Computed values

Formula & Space group & Theory & Formation energy from the elements [eV per atom] \\
\hline
Mn4CrO8 & Cm & r2SCAN+U & -2.03 \\
Ir2BaB2 & I4/mmm & GGA-PBE & -0.51 \\
Li7GaSi2 & R-3m & r2SCAN meta-GGA & -0.30 \\
Ni2La2I & C2/m & r2SCAN meta-GGA & -0.78 \\
Ni4MgAs2 & P4_2/mnm & r2SCAN meta-GGA & -0.32 \\
Ba2FeReO6 & I4/mmm & r2SCAN+U & -2.49 \\
MnLiS2 & Pnnm & r2SCAN meta-GGA & -1.17 \\
KDyC2O6 & C2/c & PBE0 & -2.26 \\
ordered Hf0.5Ti0.5N & P4/nmm & r2SCAN meta-GGA & -1.89 \\
HoNa5Te4 & I4_1/amd & GGA-PBE & -0.94 \\
KMn2AsS & Cmcm & r2SCAN meta-GGA & -0.95 \\
Ru6GdP4 & P-6m2 & r2SCAN meta-GGA & -0.81 \\
PbPtLa & P6_3/mmc & r2SCAN meta-GGA & -0.91 \\
Tc2Np & I4_1/amd & r2SCAN meta-GGA & -0.07 \\
TiSrLi2Se4 & Fddd & GGA-PBE & -1.37 \\
huntite-type YGa3B4O12 & - & HSE06 hybrid DFT & -2.48 \\
LuScPtZn & P4/nmm & r2SCAN meta-GGA & -0.89 \\
InCa3GeI5 & P3m1 & optB86b-vdW & -1.27 \\
Co3Ta & R-3m & GGA-PBE & -0.24 \\
Fe3Ge & Fm-3m & r2SCAN meta-GGA & -0.01 \\
Y2NaRbO4 & P2/m & r2SCAN meta-GGA & -2.94 \\
Ni4MgLi3O8 & R-3m & r2SCAN meta-GGA & -1.66 \\
VMnN2 & Cmcm & r2SCAN meta-GGA & -0.88 \\
AlCuKF6 & P4mm & r2SCAN meta-GGA & -3.01 \\